Simulation summary

| Crystal | Case | Functional | Remark | Half the slab's total excess 2D stress along the 7.04 Å lattice vector (tensile positive) [N/m] | Surface excess stress per side of the slab, at right angles to the 7.04 Å cell axis (negative if compressive) [N/m] | Magnitude of the excess shear stress per face along the 7.04 Å cell edge [N/m] |
|---|---|---|---|---|---|---|
| freestanding HfO2 membrane with (111) faces and 5 cation layers, derived from the centrosymmetric Pbcn polymorph | -1.5% biaxially strained bare slab, indexed to a 4.9 × 5.7 × 5.2 Å cell | r2SCAN+rVV10 | not checked against measurements; the film left that phase as it relaxed, and what it became depends on the search | 1.33 | 3.34 | 4.59 |